First-principles data

[RPBE on rescaled PBEsol geometries] Cu (Fm-3m, cubic), Ru solute atom at the (111) surface, unreconstructed stepped (332) surface, 11.7 Å wide terraces, close-packed B steps with triangular microfacets, decorated with one Ru adatom every 7.6 Å along the edge (remark: relaxed with another moment than this method's): atomic magnetic moment of ruthenium = 1.8 μ_B